Calculated properties

- GaAs (#216), Fe substituting for Ga at the As core of the Lomer edge dislocation, Burgers vector 1/2⟨110⟩, line along ⟨110⟩, glide plane (001), core structure: 5/7 ring, one defect per 16.0 Å of line: HSE06 on r2SCAN geometries (remark: the same calculation in r2SCAN missed its lab check in Si; may be much too strong, as the cell's other dislocations add to the shear; includes the potential of a charged line, which depends on the cell; the crystal between the cell's cores is strongly sheared) segregation energy to the dislocation with E_F at VBM + 0.28 eV, sign chosen so that positive means attraction 0.84 eV, segregation energy to the dislocation with E_F at VBM + 0.69 eV, sign chosen so that positive means attraction 0.92 eV